Simulation summary

crystal  method  remark  ΔE_rxn (species adsorbed separately) [eV]
the reaction BH3* + Cl* → BH2* + HCl* on Cu(111)  optB88-vdW//rev-vdW-DF2  not checked against measurements  1.56